Computed values

Si0.5Ge0.5(100)-p(2×2) buckled dimers + 4.9 Cl/nm² (adsorbed on the bare surface), reaction 1/2 Cl2(g) → Cl(surface), surface area of 1.23 nm² per cell by rev-vdW-DF2//r2SCAN+rVV10 (remark: r2SCAN+rVV10 missed its lab check on metals; one random arrangement of the alloy) -> mean reaction energy (from zero up to this coverage) -2.28 eV, mean reaction energy (from 3.3 per nm² up to this coverage) -2.09 eV
gallium nitride, complex of a B-on-Ga substitution and interstitial Ga, charge 0, Cs symmetry, local vibrational mode: the 3rd highest of 4, in a phonon gap by DFT-r2SCAN -> share of the mode's kinetic energy (on an N 1.32 Å from the defect's B) 0.41, share of the mode's kinetic energy (on the defect's B) 0.27, share of the mode's kinetic energy (on a Ga 1.99 Å from the defect's B) 0.08, share of the mode's kinetic energy (on a Ga 2.01 Å from the defect's B) 0.06, share of the mode's kinetic energy (on a nearby Ga) 0.06, angle of the motion from the c axis (for the defect's B) 53 degrees
amorphous InGaZnO_x (In/Ga/Zn molar ratio 2/3/1), Ga atom (bonded to 4 O at 1.81 to 1.89 Å), melt-quench model no. 5, without defects by DFT-r2SCAN (remark: such values missed their lab check; a learned potential made the glass; the sign means little, as η is near 1) -> quadrupole coupling C_Q of ⁷¹Ga 21.1 MHz, field-gradient asymmetry η 0.93
copper (Fm-3m, No. 225), cobalt as a solute on the (111) face, Co dopant occupying a surface Cu lattice site in the middle of the terrace, one dopant per 7.6 Å step length, non-reconstructed (332) vicinal slab, 11.7 Å terraces, close-packed B-step with a triangular microfacet by DFT-PBEsol (remark: converged only to about 0.04 eV) -> change in the work function from the clean surface's 0.06 eV
4H-silicon carbide (P6_3mc, No. 186), complex of an As-on-Si substitution and interstitial C, energetically preferred configuration in each charge state by DFT-r2SCAN (remark: the spin is unsure; the pair may not be bound; not checked against measurements) -> lowest principal value of the elastic dipole (positive if it expands the crystal) (charge +1, Fermi level at the valence band top) 13.8 eV, middle principal value of the elastic dipole (positive if it expands the crystal) (charge +1, Fermi level at the valence band top) 15.7 eV, highest principal value of the elastic dipole (positive if it expands the crystal) (charge +1, Fermi level at the valence band top) 36.3 eV
HF etching of the Sn-O bond of the Sn(OH)3-OIn(OH)2(H2O) cluster (model of an In, Ga, Zn or Sn oxide, e.g. IGZO or ITO) in water, 3 additional explicit water molecules, 1 M etchant, pathway in which the metal first binds the incoming group by r2SCAN-D4/SMD//B3LYP-D4 (remark: this method missed its lab check; the metal has fewer neighbors than in many solids, so may react far more easily than its film; the metal may hold too few waters; ωB97M-V's barriers on metals are below measured ones; forms with a further bridge, which can be much lower, were left out) -> Gibbs energy barrier at 25 °C (largest rise from the reactants or any minimum reached first) 53.1 kJ/mol
HF + SiF3(SiH2SiH3) reaction yielding SiF4 + Si2H6 in water, 1 M in pure H2O, no dissociation, no explicit solvent waters by LC-ωPBE-D3(BJ)/SMD//B3LYP-D4 (remark: checked against only a few measurements; the continuum hydrates HF too weakly) -> Gibbs energy of reaction at 25 °C -113.2 kJ/mol
(100) face of β-ZrF4, ligand transfer F* + SiFCl3 → Cl* + SiF2Cl2, which hands Cl to a top Zr atom (originally bonded to 6 F), surface area of 1.54 nm² per cell by transition-state theory on r2SCAN+rVV10 (remark: this method missed its lab check on barriers) -> log10 of the rate of crossing the barrier in s⁻¹ (from the gas at 1 Torr, per free site, 150 °C) -3.2, log10 of the rate of crossing the barrier in s⁻¹ (from the gas at 1 Torr, per free site, 250 °C) -2.7, log10 of the rate of crossing the barrier in s⁻¹ (from the gas at 1 Torr, per free site, 350 °C) -2.3, log10 of the rate constant of crossing the barrier in s⁻¹ (from the adsorbed state, 150 °C) 0.8, log10 of the rate constant of crossing the barrier in s⁻¹ (from the adsorbed state, 250 °C) 2.9, log10 of the rate constant of crossing the barrier in s⁻¹ (from the adsorbed state, 350 °C) 4.3
TiO2 in the rutile structure with Al on 2 of the Ti sites and 1 O site left vacant in 8 formula units, epitaxial (110) film at 50% of the coherent strain on RuO2, lowest in energy of the configurations tested, space group Cm, referred to ideal rutile axes, a ≤ b by DFT-PBEsol (remark: not checked against measurements; the film keeps a shear from its dopants' order) -> lattice constant a 4.509 Å, lattice constant b 4.509 Å, lattice constant c 3.021 Å
amorphous InGaZnO_x (In/Ga/Zn molar ratio 1/2/1), O atom (bonded to 1 In, 1 Ga and 1 Zn; 3.88 Å from the defect) at interstitial H (charge +1; as a hydroxyl; nearest metals Ga at 2.4 Å, Ga at 2.5 Å, Zn at 2.9 Å, In at 3.1 Å and Ga at 3.2 Å) by HSE06 on r2SCAN geometries (remark: such values missed their lab check; a learned potential made the glass) -> quadrupole coupling C_Q of ¹⁷O 5.37 MHz
dinickel silicide (Pnma, No. 62), Ta in solid solution, chemical potentials bounded by the elemental phases or spontaneous vacancy formation, competing compounds not considered by RPBE on r2SCAN geometries (remark: the same calculation in r2SCAN missed its lab check) -> equilibrium activation energy of diffusion by Ni vacancies, from its most stable site (Ni-rich) 3.46 eV, equilibrium activation energy of diffusion by Ni vacancies, from its most stable site (Si-rich) 1.71 eV
low-density amorphous structure of InGaZnO4 at 5.53 grams per cubic centimetre, O atom (neighbours Ga at 1.88 Å (which has 4 O), Ga at 1.89 Å (5 O), Ga at 1.93 Å (5 O)), undefected host, quenched structure no. 7, broadening width 1 eV, energies corrected to reproduce the experimental peak in ZnO by r2SCAN with half a core hole (remark: such values missed their lab check; a learned potential made the glass) -> onset of the O K-edge absorption (where the cross-section reaches 0.25 Mb) 533.04 eV, centroid of the O K-edge absorption (over 528 to 548 eV) 539.31 eV, peak energy of the O K-edge absorption (1st of 2 peaks) 535.7 eV, peak energy of the O K-edge absorption (2nd of 2 peaks) 538.9 eV